Formula  Case  Functional  Remark  Result
interstitial H in the near-interface region of the HfO2/In-terminated InP(001) system  6.2 Å into the InP from interface 2, the lower cation-terminated (001) face of InP against HfO2, bonded to 1 P at charge +1, bonded to 1 In at charge -1  DFT-HSE06  one site in one model; one charge is only metastable; its depth differs with its charge; this method missed its lab check; includes rebonding  vertical charge transition level above the InP VBM (charge 0 → +1) 0.80 eV; E_rel (q: 0 → +1, after the vertical transition) 0.87 eV; mass-weighted structural difference between the equilibrium geometries in charge states +1 and 0 12.8 amu^½ Å
MgO(111) hydroxylated to 13.1 bridging OH per nm²  band of the O-H stretch of OH bonded to three Mg (9 modes per cell) at the reacting site before the step O-H* + Hf(NMe2)4 → O-Hf(NMe2)3* + HNMe2, simulation cell of 0.9 nm²  DFT-PBEsol  not checked against measurements  IR intensity per cell with the field normal to the surface 20 km/mol